First-principles data

SbAsSe3 in Pnma by an optimally tuned hybrid (PBE-based, with a spin-orbit correction) -> computed direct–fundamental bandgap difference (optimally tuned hybrid functional) 0.05 eV